Relaxed structures from a DFT study of these cases:
- an O vacancy with added 2 H near the interface of SiO2 on Si(001) (model 2)
- an O vacancy near the interface of SiO2 on Si(001) (model 2)

They can include metastable forms and reference structures, such as a clean host or a free molecule. Learned potentials proposed many of the starting structures, and made any amorphous part.

A periodic cell (H8O83Si167), relaxed in r2SCAN:
258
Lattice="12.1738 0 0 0 12.1738 0 0.0833 -0.0539 29.9199" pbc="T T T"
H 12.083 8.192 0.061
Si 9.034 6.96 0.252
Si 7.003 10.745 0.552
Si 4.102 5.247 0.69
O 7.81 7.918 0.722
Si 0.925 0.404 0.825
O 8.6 5.561 0.937
H 3.512 1.228 1.139
Si 10.056 3.001 1.105
O 3.872 6.804 1.061
Si 11.143 7.756 1.108
O 2.039 11.42 1.142
Si 4.897 1.76 1.226
Si 0.015 4.087 1.237
Si 10.899 11.637 1.26
O 2.985 9.1 1.882
Si 7.292 8.856 1.978
Si 6.139 0.058 2.215
Si 8.731 4.581 2.243
Si 1.131 2.327 2.304
Si 4.732 3.754 2.383
Si 3.538 7.652 2.416
Si 9.92 1.142 2.489
Si 12.05 6.066 2.465
Si 10.987 9.656 2.474
Si 2.51 10.563 2.453
Si 6.737 4.267 3.537
Si 5.577 8.002 3.52
Si 7.928 0.658 3.634
Si 9.029 9.192 3.631
Si 4.351 11.493 3.612
Si 2.954 2.996 3.684
Si 1.796 6.671 3.697
Si 10.273 5.455 3.823
Si 0.636 10.22 3.827
Si 11.647 1.806 3.878
Si 6.134 6.122 4.892
Si 3.682 1.157 4.973
Si 7.315 2.474 4.987
Si 2.395 4.834 5.043
Si 9.644 7.347 5.041
Si 4.94 9.717 5.017
Si 8.498 10.996 5.019
Si 0.056 12.102 5.128
Si 10.978 3.652 5.155
Si 1.228 8.425 5.16
Si 5.496 1.82 6.339
Si 4.298 5.47 6.294
Si 1.903 0.557 6.412
Si 9.121 3.026 6.418
Si 7.865 6.695 6.394
Si 11.51 7.88 6.423
Si 3.109 9.089 6.394
Si 6.715 10.353 6.396
Si 10.345 11.535 6.399
Si 0.626 4.265 6.477
Si 6.115 0.004 7.722
Si 4.896 3.651 7.698
Si 3.694 7.263 7.724
Si 9.755 1.189 7.753
Si 1.266 2.395 7.758
Si 8.513 4.866 7.751
Si 12.156 6.084 7.805
Si 7.297 8.522 7.752
Si 10.954 9.721 7.768
Si 2.497 10.913 7.761
Si 7.938 0.574 9.097
Si 11.604 1.77 9.102
Si 3.087 3.033 9.096
Si 6.703 4.233 9.106
Si 10.333 5.452 9.136
Si 1.853 6.71 9.1
Si 5.484 7.897 9.102
Si 9.127 9.109 9.107
Si 0.64 10.322 9.097
Si 4.316 11.558 9.093
Si 7.311 2.379 10.449
Si 10.965 3.592 10.441
Si 2.471 4.875 10.433
Si 6.119 6.083 10.448
Si 4.896 9.735 10.449
Si 3.703 1.194 10.454
Si 9.748 7.307 10.47
Si 1.252 8.526 10.487
Si 8.551 10.935 10.469
Si 0.05 12.125 10.487
Si 0.628 4.25 11.749
Si 1.908 0.548 11.828
Si 5.505 1.782 11.844
Si 9.146 2.941 11.791
Si 4.302 5.479 11.799
Si 7.931 6.707 11.818
Si 11.572 7.925 11.828
Si 3.085 9.169 11.832
Si 6.713 10.342 11.799
Si 10.394 11.49 11.843
Si 1.311 2.436 13.062
Si 8.534 4.809 13.061
Si 12.155 6.06 13.105
Si 3.722 7.332 13.128
Si 9.754 1.118 13.186
Si 4.933 3.654 13.153
Si 7.365 8.573 13.171
Si 6.047 12.097 13.211
Si 11.011 9.708 13.292
Si 2.489 10.93 13.3
Si 11.694 1.771 14.37
Si 10.309 5.395 14.434
Si 1.831 6.73 14.357
Si 7.885 0.459 14.529
Si 3.096 3.059 14.464
Si 6.78 4.253 14.496
Si 5.55 7.965 14.503
Si 9.151 9.111 14.639
Si 0.67 10.315 14.696
Si 4.298 11.511 14.731
Si 11.077 3.566 15.7
Si 2.563 4.99 15.69
Si 7.43 2.385 15.768
Si 6.386 6.192 15.789
Si 9.431 7.082 15.832
Si 0.098 0.106 15.915
Si 3.692 1.32 15.917
Si 1.192 8.342 15.941
Si 4.893 9.59 16.117
Si 8.494 10.904 16.08
O 7.901 6.634 16.413
Si 9.485 2.344 16.905
Si 0.628 4.519 16.97
Si 4.26 6.056 17.007
Si 10.213 0.089 17.055
Si 5.592 2.041 17.133
Si 11.493 7.327 17.097
Si 1.837 0.937 17.32
Si 3.237 8.237 17.27
O 12.115 5.891 17.608
Si 6.765 9.999 17.578
O 5.421 3.405 18.01
O 5.935 0.874 18.188
H 2.22 11.989 18.216
H 9.409 2.767 18.307
O 11.294 8.23 18.433
Si 1.528 3.038 18.514
Si 4.359 4.436 18.674
O 3.007 8.531 18.876
O 2.998 3.599 18.973
Si 6.027 11.694 19.04
H 8.882 4.472 19.188
O 9.809 10.24 19.311
Si 10.485 11.715 19.301
O 8.84 7.872 19.406
Si 7.299 8.451 19.393
Si 10.227 8.706 19.534
O 6.282 7.189 19.618
O 4.552 11.39 19.656
O 12.036 11.686 19.824
O 0.644 3.003 19.868
O 4.959 4.958 20.088
O 7.914 2.373 20.349
O 7.055 12.005 20.261
O 9.639 0.406 20.372
Si 8.903 3.668 20.406
Si 2.922 8.336 20.484
H 7.138 9.319 20.586
Si 5.374 6.391 20.717
O 2.293 0.044 20.798
O 10.378 3.109 20.766
Si 8.157 0.847 20.863
O 1.427 7.901 20.913
O 10.983 8.648 20.944
O 4.031 7.26 20.997
Si 3.626 11.291 20.976
Si 11.906 2.82 21.178
O 3.21 9.751 21.194
Si 0.705 12.127 21.151
O 8.408 4.674 21.567
O 0.069 1.33 21.713
Si 12.189 7.894 21.704
O 11.706 6.357 21.788
O 6.214 6.05 22.07
O 4.508 11.734 22.246
H 8.102 0.776 22.328
O 0.599 11.013 22.295
O 0.075 3.838 22.375
Si 7.225 4.904 22.632
O 6.468 3.487 22.885
Si 11.907 5.29 22.973
O 0.103 8.633 23.153
Si 12.186 10.206 23.55
Si 4.554 -0.002 23.794
O 4.902 1.568 23.811
O 1.01 5.808 23.797
O 10.67 10.733 23.793
O 10.622 5.337 23.936
O 7.973 5.313 24.017
Si 6.021 2.646 24.198
O 3.1 11.887 24.439
O 5.675 11.38 24.631
O 9.475 3.19 24.749
Si 9.345 4.811 24.741
O 8.171 10.613 24.778
O 7.258 1.857 24.901
O 0.923 10.472 24.87
O 5.46 6.352 24.989
O 6.274 8.857 24.955
Si 9.686 11.089 25.029
O 3.124 5.18 25.076
O 9.605 0.535 25.222
O 5.372 3.717 25.208
Si 1.543 5.397 25.246
Si 6.689 10.367 25.353
Si 8.783 1.915 25.463
Si 2.339 10.953 25.505
Si 4.631 5.091 25.572
O 0.847 3.976 25.652
Si 6 7.58 25.892
O 3.266 9.688 25.909
O 9.318 5.427 26.24
O 10.281 10.191 26.236
O 1.214 6.62 26.253
O 2.836 2.451 26.521
O 7.366 7.193 26.664
Si 1.307 2.904 26.786
O 0.382 1.551 26.854
O 2.091 11.744 26.89
O 8.76 2.23 27.044
O 4.859 7.93 26.987
O 6.636 10.517 26.985
H 3.552 2.618 27.143
O 4.659 5.186 27.188
Si 8.264 6.02 27.317
Si 3.705 8.999 27.318
O 11.988 8.511 27.535
Si 1.058 7.437 27.64
Si 11.086 9.876 27.591
Si 0.856 0.225 27.691
O 7.268 4.812 27.766
O 11.959 11.21 27.892
O 2.404 8.291 27.968
O 5.399 2.918 28.088
O 1.143 3.69 28.172
Si 5.736 4.51 28.174
O 5.506 0.298 28.265
O 4.377 10.08 28.336
Si 5.809 10.866 28.364
O 9.245 0.15 28.517
Si 8.856 1.723 28.557
O 9.083 6.644 28.565
O 0.9 6.28 28.783
O 9.953 9.78 28.772
Si 5.845 1.68 29.048
O 1.259 0.742 29.176
O 7.436 1.844 29.314
Si 1.302 4.784 29.328
O 9.87 2.641 29.416
O 5.493 5.109 29.646
Si 9.36 11.09 29.602
O 2.873 4.721 29.782

A periodic cell (H8O83Si167), relaxed in r2SCAN:
258
Lattice="12.1738 0 0 0 12.1738 0 0.0833 -0.0539 29.9199" pbc="T T T"
H 12.133 8.164 0.042
Si 9.069 6.943 0.19
Si 7.025 10.743 0.536
Si 4.096 5.255 0.655
O 7.859 7.933 0.651
Si 0.93 0.406 0.817
O 8.603 5.574 0.92
H 3.526 1.234 1.127
Si 10.049 3.006 1.082
O 3.87 6.806 1.058
Si 11.166 7.752 1.077
O 2.044 11.425 1.148
Si 4.912 1.761 1.222
Si 0.012 4.098 1.204
Si 10.905 11.642 1.259
Si 7.32 8.838 1.933
O 2.987 9.104 1.89
Si 6.146 0.052 2.214
Si 8.73 4.594 2.228
Si 1.128 2.34 2.29
Si 4.734 3.767 2.361
Si 3.542 7.653 2.416
Si 9.916 1.151 2.48
Si 12.053 6.067 2.456
Si 10.996 9.65 2.46
Si 2.512 10.567 2.461
Si 6.734 4.281 3.534
Si 5.589 8.004 3.509
Si 7.926 0.664 3.638
Si 9.033 9.188 3.619
Si 4.352 11.501 3.622
Si 2.953 3.013 3.676
Si 1.793 6.679 3.703
Si 10.271 5.462 3.818
Si 0.633 10.224 3.831
Si 11.644 1.818 3.872
Si 6.127 6.132 4.904
Si 3.674 1.172 4.979
Si 7.304 2.484 4.992
Si 9.639 7.352 5.048
Si 4.939 9.718 5.023
Si 8.49 10.995 5.02
Si 2.39 4.845 5.054
Si 0.045 12.112 5.131
Si 10.97 3.661 5.159
Si 1.221 8.433 5.173
Si 4.288 5.488 6.318
Si 1.891 0.57 6.424
Si 5.483 1.84 6.357
Si 9.109 3.043 6.429
Si 7.855 6.712 6.412
Si 11.5 7.893 6.441
Si 3.102 9.099 6.413
Si 6.702 10.367 6.415
Si 10.332 11.546 6.409
Si 0.615 4.277 6.49
Si 4.88 3.668 7.729
Si 6.091 0.023 7.75
Si 9.736 1.203 7.767
Si 1.249 2.407 7.779
Si 8.499 4.881 7.773
Si 12.143 6.095 7.829
Si 3.68 7.28 7.762
Si 7.279 8.54 7.781
Si 10.934 9.735 7.79
Si 2.48 10.928 7.786
Si 7.919 0.598 9.121
Si 11.582 1.79 9.126
Si 3.064 3.047 9.13
Si 6.688 4.261 9.139
Si 1.833 6.72 9.139
Si 9.107 9.131 9.142
Si 0.616 10.34 9.128
Si 4.286 11.587 9.138
Si 10.317 5.471 9.166
Si 5.465 7.93 9.151
Si 3.66 1.22 10.519
Si 7.289 2.402 10.482
Si 10.941 3.611 10.477
Si 2.443 4.879 10.48
Si 6.103 6.111 10.495
Si 9.723 7.325 10.509
Si 1.218 8.541 10.522
Si 4.87 9.775 10.511
Si 8.528 10.964 10.505
Si 12.194 12.148 10.521
Si 9.117 2.975 11.833
Si 0.594 4.261 11.809
Si 4.281 5.489 11.838
Si 1.844 0.586 11.903
Si 5.485 1.807 11.888
Si 7.912 6.74 11.88
Si 11.539 7.944 11.879
Si 3.035 9.202 11.879
Si 6.7 10.394 11.862
Si 10.366 11.527 11.886
Si 8.502 4.83 13.126
Si 3.682 7.349 13.146
Si 9.714 1.156 13.236
Si 1.221 2.46 13.178
Si 4.916 3.668 13.209
Si 12.113 6.072 13.162
Si 7.356 8.626 13.234
Si 6.041 -0.023 13.295
Si 10.986 9.745 13.333
Si 2.424 10.96 13.369
Si 1.8 6.752 14.391
Si 11.568 1.83 14.517
Si 3.074 3.054 14.507
Si 10.266 5.422 14.514
Si 5.511 7.984 14.507
Si 7.882 0.551 14.634
Si 6.759 4.261 14.582
Si 9.146 9.206 14.714
Si 0.592 10.37 14.793
Si 4.266 11.511 14.765
Si 2.534 4.992 15.701
Si 6.359 6.235 15.802
Si 7.437 2.45 15.945
Si 10.913 3.605 15.896
Si 9.415 7.156 15.866
Si 3.652 1.295 15.959
Si 1.171 8.366 15.987
Si 12.127 0.164 16.063
Si 4.861 9.576 16.133
Si 8.493 11.017 16.184
O 7.864 6.739 16.407
Si 0.604 4.495 16.976
Si 4.233 6.049 17.012
Si 11.502 7.307 17.135
Si 5.55 1.968 17.201
Si 10.083 0.311 17.322
Si 3.218 8.223 17.315
Si 1.792 0.921 17.358
Si 9.317 2.645 17.435
Si 6.76 9.961 17.546
O 12.129 5.873 17.624
O 5.344 3.332 18.065
H 7.218 4.7 18.235
H 2.167 11.968 18.25
O 5.911 0.816 18.278
H 7.63 5.311 18.313
Si 1.496 3.014 18.518
O 11.362 8.108 18.535
Si 4.303 4.416 18.664
O 3.013 8.484 18.931
O 2.94 3.609 18.991
Si 5.97 11.569 19.029
O 9.86 10.131 19.192
Si 7.317 8.405 19.347
O 8.854 7.795 19.407
O 6.241 7.178 19.486
Si 10.443 11.62 19.451
Si 10.249 8.621 19.561
O 4.486 11.271 19.621
O 0.632 2.968 19.882
Si 8.931 3.115 19.927
O 12.02 11.625 19.885
O 4.906 4.943 20.066
O 7.89 1.914 20.239
O 6.987 11.671 20.293
Si 2.948 8.278 20.54
O 10.348 2.757 20.63
Si 5.419 6.36 20.638
H 7.152 9.214 20.574
O 9.588 -0.012 20.724
O 2.303 -0.011 20.797
O 8.312 4.383 20.787
Si 8.063 0.481 20.977
O 4.107 7.241 21.039
O 1.452 7.83 20.968
O 10.986 8.642 20.99
Si 3.622 11.222 20.982
Si 11.87 2.707 21.151
Si 0.73 12.064 21.182
O 3.205 9.693 21.263
Si 12.199 7.869 21.738
O 0.126 1.273 21.757
O 6.426 5.937 21.845
O 11.678 6.343 21.818
Si 7.445 4.695 22.148
O 4.532 11.699 22.22
O 12.055 3.788 22.318
O 0.657 10.945 22.317
H 7.839 0.546 22.422
O 6.668 3.342 22.634
Si 11.969 5.253 22.961
O 0.132 8.589 23.197
O 8.368 5.131 23.417
O 1.184 5.678 23.646
Si 12.227 10.168 23.578
O 4.998 1.569 23.702
Si 4.596 0.011 23.754
O 10.713 10.702 23.794
Si 6.166 2.628 24.006
O 10.859 5.351 24.117
O 3.14 11.936 24.423
Si 9.443 4.772 24.582
O 5.702 11.399 24.617
O 9.603 3.164 24.729
O 7.37 1.851 24.78
O 8.198 10.655 24.759
O 5.64 6.359 24.923
O 0.971 10.474 24.884
O 5.548 3.761 24.967
O 3.268 5.205 24.963
O 6.327 8.882 24.956
Si 9.726 11.083 25.018
Si 1.68 5.367 25.141
O 9.693 0.527 25.214
Si 6.722 10.398 25.344
Si 8.863 1.906 25.42
Si 4.78 5.086 25.435
Si 2.397 10.977 25.486
O 1.013 3.948 25.596
Si 6.043 7.599 25.875
O 3.335 9.711 25.856
O 9.108 5.451 26.015
O 1.289 6.603 26.127
O 10.282 10.169 26.228
O 2.942 2.425 26.545
O 0.472 1.532 26.803
Si 1.407 2.882 26.756
O 7.351 7.249 26.757
O 4.828 7.877 26.903
O 2.165 11.732 26.893
O 8.768 2.211 27.003
O 6.666 10.547 26.976
O 4.754 5.118 27.053
H 3.653 2.619 27.167
Si 8.254 6.013 27.267
Si 3.721 8.983 27.26
Si 1.081 7.407 27.526
O 12.001 8.474 27.451
Si 11.124 9.854 27.558
Si 0.908 0.209 27.667
O 7.305 4.791 27.773
O 12.012 11.184 27.836
O 2.403 8.286 27.882
O 5.422 2.897 28.072
O 1.167 3.657 28.139
Si 5.763 4.49 28.131
O 5.468 0.276 28.274
O 4.414 10.021 28.307
Si 5.819 10.853 28.354
O 9.295 0.139 28.484
Si 8.872 1.704 28.519
O 9.155 6.569 28.501
O 0.902 6.253 28.668
O 10.013 9.77 28.763
Si 5.851 1.657 29.038
O 1.265 0.726 29.163
O 7.448 1.787 29.274
Si 1.298 4.778 29.273
O 9.859 2.641 29.392
O 5.461 5.129 29.575
Si 9.396 11.082 29.576
O 2.861 4.74 29.752

A periodic cell (H8O83Si167), relaxed in r2SCAN:
258
Lattice="12.1738 0 0 0 12.1738 0 0.0833 -0.0539 29.9199" pbc="T T T"
H 12.108 8.192 0.071
Si 9.062 6.952 0.231
Si 7.016 10.737 0.547
Si 4.102 5.233 0.682
O 7.835 7.919 0.687
Si 0.921 0.4 0.827
O 8.609 5.563 0.928
H 3.513 1.22 1.122
Si 10.063 3 1.109
O 3.842 6.785 1.058
Si 11.157 7.754 1.107
O 2.034 11.414 1.139
Si 4.898 1.749 1.224
Si 0.023 4.087 1.24
Si 10.9 11.633 1.268
O 2.975 9.092 1.88
Si 7.301 8.839 1.954
Si 6.138 0.046 2.213
Si 8.73 4.583 2.236
Si 1.128 2.321 2.309
Si 4.728 3.744 2.38
Si 3.528 7.642 2.412
Si 9.915 1.14 2.491
Si 12.05 6.063 2.471
Si 10.985 9.65 2.478
Si 2.505 10.556 2.45
Si 6.733 4.265 3.532
Si 5.575 7.992 3.504
Si 7.921 0.655 3.635
Si 9.021 9.184 3.625
Si 4.345 11.488 3.61
Si 2.95 2.992 3.686
Si 1.79 6.67 3.706
Si 10.266 5.453 3.823
Si 0.631 10.218 3.829
Si 11.641 1.803 3.882
Si 6.123 6.119 4.888
Si 3.673 1.152 4.973
Si 7.304 2.472 4.986
Si 2.386 4.83 5.047
Si 9.632 7.344 5.042
Si 4.931 9.707 5.01
Si 8.486 10.99 5.016
Si 0.045 12.1 5.132
Si 10.966 3.65 5.157
Si 1.216 8.425 5.166
Si 5.483 1.821 6.341
Si 4.287 5.471 6.296
Si 1.891 0.557 6.415
Si 9.106 3.026 6.42
Si 7.849 6.695 6.394
Si 11.495 7.882 6.426
Si 3.098 9.09 6.395
Si 6.7 10.351 6.394
Si 10.33 11.534 6.4
Si 0.612 4.265 6.48
Si 6.097 0.003 7.724
Si 4.879 3.652 7.701
Si 3.677 7.265 7.727
Si 9.735 1.188 7.756
Si 1.248 2.395 7.763
Si 8.493 4.867 7.753
Si 12.138 6.084 7.808
Si 7.279 8.523 7.754
Si 10.934 9.722 7.773
Si 2.48 10.914 7.765
Si 7.916 0.576 9.101
Si 11.583 1.774 9.106
Si 3.067 3.038 9.101
Si 6.683 4.237 9.11
Si 10.311 5.457 9.138
Si 1.833 6.713 9.102
Si 5.464 7.904 9.107
Si 9.105 9.115 9.113
Si 0.619 10.327 9.102
Si 4.296 11.564 9.099
Si 10.939 3.597 10.444
Si 2.447 4.88 10.439
Si 3.679 1.199 10.461
Si 7.284 2.381 10.454
Si 6.093 6.088 10.451
Si 9.724 7.312 10.473
Si 1.227 8.529 10.49
Si 4.872 9.743 10.457
Si 8.524 10.94 10.48
Si 12.196 12.129 10.495
Si 1.879 0.556 11.834
Si 9.117 2.949 11.795
Si 0.599 4.259 11.753
Si 4.277 5.485 11.805
Si 7.902 6.718 11.819
Si 11.545 7.934 11.832
Si 3.057 9.174 11.837
Si 6.684 10.354 11.814
Si 5.478 1.79 11.855
Si 10.363 11.502 11.856
Si 1.271 2.444 13.067
Si 8.498 4.819 13.058
Si 12.123 6.07 13.112
Si 3.694 7.337 13.135
Si 9.716 1.133 13.202
Si 4.902 3.662 13.165
Si 7.332 8.58 13.18
Si 6.017 12.11 13.232
Si 10.984 9.717 13.299
Si 2.457 10.935 13.304
Si 11.652 1.792 14.383
Si 10.267 5.408 14.431
Si 1.8 6.743 14.363
Si 3.056 3.065 14.466
Si 6.752 4.265 14.504
Si 5.52 7.966 14.517
Si 7.845 0.494 14.561
Si 9.118 9.129 14.642
Si 0.639 10.334 14.706
Si 4.259 11.51 14.741
Si 11.012 3.583 15.712
Si 2.512 4.992 15.692
Si 7.386 2.423 15.812
Si 6.352 6.193 15.807
Si 9.392 7.097 15.825
Si 0.053 0.128 15.927
Si 3.631 1.317 15.916
Si 1.175 8.362 15.948
Si 4.871 9.59 16.131
Si 8.472 10.926 16.088
O 7.867 6.654 16.425
Si 9.436 2.392 16.976
Si 0.561 4.555 16.964
Si 4.21 6.031 17.018
Si 10.175 0.118 17.081
Si 5.514 2.038 17.134
Si 11.455 7.367 17.076
Si 1.776 0.975 17.338
Si 3.225 8.226 17.287
O 12.076 5.94 17.609
Si 6.759 10.005 17.583
O 5.936 0.841 18.126
O 5.215 3.329 18.077
H 2.159 12.034 18.242
H 9.379 2.855 18.367
O 11.241 8.317 18.379
Si 1.373 3.073 18.537
Si 4.207 4.424 18.714
O 3.048 8.508 18.904
Si 6.03 11.707 19.043
O 2.804 3.674 19.089
Si 10.469 11.742 19.324
Si 7.29 8.44 19.371
O 9.773 10.271 19.419
O 8.895 4.816 19.496
O 6.317 7.13 19.525
O 8.851 7.872 19.468
H 8.8 5.768 19.617
Si 10.237 8.741 19.555
O 4.555 11.427 19.671
O 0.32 2.992 19.778
O 12.02 11.698 19.85
O 4.864 4.965 20.094
O 7.069 12.069 20.24
O 7.911 2.458 20.342
O 9.647 0.505 20.351
Si 2.995 8.334 20.516
H 7.065 9.271 20.582
Si 5.434 6.36 20.672
O 2.283 0.071 20.805
Si 8.159 0.928 20.843
Si 8.762 3.8 20.76
O 11.067 8.629 20.917
O 4.165 7.318 21.035
O 1.514 7.848 20.958
Si 3.621 11.321 20.984
Si 0.695 -0.018 21.168
Si 11.817 2.849 21.239
O 10.238 3.219 21.194
O 3.217 9.775 21.199
O 12.219 1.355 21.728
Si 0.082 7.884 21.713
O 11.737 6.361 21.829
O 6.411 5.941 21.91
H 8.107 0.84 22.308
O 0.262 3.865 22.327
O 0.614 11.045 22.317
O 4.5 11.769 22.254
Si 7.386 4.722 22.444
O 6.506 3.415 22.878
Si 12.039 5.279 22.981
O 0.154 8.645 23.149
Si 12.212 10.212 23.558
Si 4.559 -0.003 23.81
O 8.175 5.229 23.786
O 1.134 5.832 23.791
O 10.687 10.71 23.796
O 4.916 1.562 23.87
O 10.789 5.246 23.989
Si 6.074 2.612 24.215
O 3.108 11.884 24.456
O 5.682 11.355 24.621
Si 9.44 4.756 24.692
O 9.543 3.137 24.758
O 8.19 10.623 24.767
O 7.313 1.809 24.899
O 0.934 10.473 24.888
O 5.566 6.332 24.978
O 6.321 8.848 24.951
Si 9.711 11.062 25.039
O 3.219 5.17 25.075
O 5.475 3.707 25.23
Si 1.64 5.394 25.245
O 9.66 0.502 25.265
Si 6.713 10.365 25.346
Si 8.829 1.88 25.478
Si 2.354 10.944 25.521
O 0.943 3.968 25.631
Si 4.725 5.081 25.569
Si 6.05 7.576 25.89
O 3.281 9.673 25.905
O 9.297 5.414 26.168
O 10.289 10.138 26.234
O 1.288 6.603 26.263
O 2.885 2.433 26.598
O 7.403 7.202 26.691
O 0.426 1.545 26.83
Si 1.35 2.9 26.791
O 2.117 11.723 26.913
O 4.883 7.917 26.96
O 6.663 10.519 26.978
O 8.777 2.219 27.053
H 3.6 2.67 27.198
O 4.728 5.192 27.184
Si 8.303 6.008 27.302
Si 3.735 8.986 27.311
O 12.029 8.502 27.531
Si 1.099 7.428 27.644
Si 11.111 9.858 27.588
Si 0.873 0.221 27.686
O 7.317 4.808 27.791
O 11.964 11.21 27.864
O 2.443 8.281 27.979
O 5.435 2.923 28.102
O 1.111 3.696 28.161
Si 5.782 4.513 28.191
O 5.527 0.296 28.261
O 4.411 10.067 28.325
Si 5.835 10.865 28.357
O 9.261 0.135 28.516
O 9.15 6.615 28.544
Si 8.874 1.708 28.565
O 0.922 6.279 28.791
O 9.985 9.767 28.776
Si 5.865 1.673 29.054
O 1.247 0.741 29.178
O 7.456 1.827 29.328
Si 1.311 4.775 29.325
O 9.888 2.629 29.42
Si 9.379 11.076 29.601
O 5.511 5.115 29.657
O 2.891 4.691 29.75
